Calculated properties

Within PBE+D3(BJ), Ga8PAs7 (Cm) (remark: doubtful: the gap is so narrow that the bands may be inverted) is found to have a conduction-band effective mass of 0.02 mₑ.
PbTiO2Se (P4mm) was studied in mBJ (remark: doubtful), where its conduction-band effective mass equals 1.03 mₑ.